| compound | system | theory | remark | result |
|---|---|---|---|---|
| wurtzite AlN with 16.7% La on the cation sublattice | (0001) film, -2% epitaxial strain, one Al40La8N48 SQS supercell, single-domain state | LDA | not checked against measurements | C11 294 GPa; C12 158 GPa; C13 116 GPa; C33 331 GPa; C44 68 GPa |
| 6.25 cat% Y-doped polar orthorhombic ZrO2 (Pca21) with charge-compensating vacancies on 1.56% of the oxygen sites and dopants sequentially filling neighboring cation layers perpendicular to the c axis | stress-free Zr30Y2O63 cell, monodomain, 1 = long axis, 3 = polarization direction with fluorite as the nonpolar reference | HSE06 | not checked against measurements | C11 323 GPa; C22 408 GPa; C33 408 GPa; C23 137 GPa; C13 97 GPa; C12 129 GPa |
| polar o-HfO2 co-doped on the cation sublattice with Mg (6.25%) and Ta (12.5%) | zero stress, single Hf26Ta4Mg2O64 SQS, single domain, axis 1 ∥ long axis, axis 3 ∥ P (fluorite reference) | r2SCAN+rVV10 | not checked against measurements | C11 371 GPa; C22 401 GPa; C33 393 GPa; C23 126 GPa; C13 102 GPa; C12 141 GPa |
| wurtzite AlN with 8.33% Sc on the cation sublattice | stress-free, Al44Sc4N48 SQS supercell, one configuration, monodomain | HSE06 | - | C11 378 GPa; C12 144 GPa; C13 119 GPa; C33 327 GPa; C44 117 GPa |